First-principles data

Within DFT (LDA), an atomically thin sheet of platinum oxide (PtO2) is found to have a m_h* (harmonic average over directions) of 3.310 mₑ and a mean in-plane stiffness (2D Young's modulus) of 141.5 N/m.